First-principles data

crystal; symmetry; system; functional; remark; result
HfTiN; P4/nmm; on the lattice of HfCrN; GGA-PBEsol; doubtful; bulk modulus B0 290 GPa
Ru3Ir2Si5; C2/m; on the lattice of Co3Ir2Si5; GGA-PBEsol; -; near-Fermi-level density of states (DOS, window half-width ≈ 0.2 eV) 0.319 states/eV per atom